magnesium monoxide, vacancy-Ti pair (V_Mg–Ti_Mg), in its lowest form at each charge by DD-r2SCAN (remark: the supercell may bias an open shell's anisotropy; not checked against measurements) → lowest principal value of the elastic dipole (positive if it expands the crystal) (charge -2, Fermi level at the valence band top) 7.7 eV, middle principal value of the elastic dipole (positive if it expands the crystal) (charge -2, Fermi level at the valence band top) 9.1 eV, highest principal value of the elastic dipole (positive if it expands the crystal) (charge -2, Fermi level at the valence band top) 11.0 eV
cubic scandium sesquioxide, Cl at an interstitial site (Cl_i), in the lowest form on its migration path by GGA-PBEsol (remark: a rival form or path lies close; not checked against measurements) → lowest principal value of the elastic dipole (positive if it expands the crystal) (charge +1, Fermi level at the valence band top) 13.1 eV, middle principal value of the elastic dipole (positive if it expands the crystal) (charge +1, Fermi level at the valence band top) 20.6 eV, highest principal value of the elastic dipole (positive if it expands the crystal) (charge +1, Fermi level at the valence band top) 30.2 eV
monoclinic HfO2 [P21/c], C on O's site next to S on O's site, in its lowest form at each charge by r²SCAN (remark: not checked against measurements) → lowest principal value of the elastic dipole (positive if it expands the crystal) (charge 0) 2.2 eV, middle principal value of the elastic dipole (positive if it expands the crystal) (charge 0) 6.1 eV, highest principal value of the elastic dipole (positive if it expands the crystal) (charge 0) 24.6 eV
elemental silicon, Zn-Te pair (Zn_Si–Te_Si), in its lowest form at each charge by DD-r2SCAN → lowest principal value of the elastic dipole (positive if it expands the crystal) (charge 0) 7.4 eV, middle principal value of the elastic dipole (positive if it expands the crystal) (charge 0) 8.9 eV, highest principal value of the elastic dipole (positive if it expands the crystal) (charge 0) 8.9 eV
alpha-quartz silicon(IV) oxide, vacancy-P pair (V_Si–P_Si), in its lowest form at each charge by DD-r2SCAN (remark: the supercell may bias an open shell's anisotropy; depends on the cell's size; not checked against measurements) → lowest principal value of the elastic dipole (positive if it expands the crystal) (charge 0) -25.6 eV, middle principal value of the elastic dipole (positive if it expands the crystal) (charge 0) 4.0 eV, highest principal value of the elastic dipole (positive if it expands the crystal) (charge 0) 12.6 eV
4H-carborundum [No. 186], P-As pair (P_Si–As_Si), in its lowest form at each charge by r²SCAN (remark: the pair may not be bound; not checked against measurements) → lowest principal value of the elastic dipole (positive if it expands the crystal) (charge +2, Fermi level at the valence band top) -5.7 eV, middle principal value of the elastic dipole (positive if it expands the crystal) (charge +2, Fermi level at the valence band top) 2.6 eV, highest principal value of the elastic dipole (positive if it expands the crystal) (charge +2, Fermi level at the valence band top) 2.9 eV
θ-aluminum(III) oxide, vacancy-Cl pair (V_O–Cl_O), in the lowest form on its migration path by GGA-PBEsol (remark: a rival form or path lies close; not checked against measurements) → lowest principal value of the elastic dipole (positive if it expands the crystal) (charge +1, Fermi level at the valence band top) 3.9 eV, middle principal value of the elastic dipole (positive if it expands the crystal) (charge +1, Fermi level at the valence band top) 5.7 eV, highest principal value of the elastic dipole (positive if it expands the crystal) (charge +1, Fermi level at the valence band top) 13.9 eV
beta-Ga2O3 [C2/m], N on O's site next to Zr on Ga's site, in its lowest form at each charge by HSE (remark: not checked against measurements) → lowest principal value of the elastic dipole (positive if it expands the crystal) (charge 0) 11.0 eV, middle principal value of the elastic dipole (positive if it expands the crystal) (charge 0) 12.0 eV, highest principal value of the elastic dipole (positive if it expands the crystal) (charge 0) 14.1 eV